Task: estimate the HSE06 ΔSCF on r²SCAN+rVV10 geometries result for a C atom (bonded to 3 C and Mg; one of 2 alike) of intact adsorbed Mg(EtCp)2 on (101) surface of α-cristobalite SiO₂ with a single-silanol density of 4.9 nm⁻² (coverage 0.61 per nm²) (remark: not checked against measurements).
Answer: core-level C 1s binding-energy shift (relative to C bonded to 3 C and Mg in gaseous Mg(EtCp)2) -0.97 eV